| crystal | space group | theory | volume [Å³ per atom] |
|---|---|---|---|
| WMoS2Se2 | P-6m2 | GFN1-xTB (tight binding) | 18.2 |
| ordered SnS1.5Se0.5 | P3m1 | MACE-MPA-0+D3(BJ) (machine-learned potential) | 23.3 |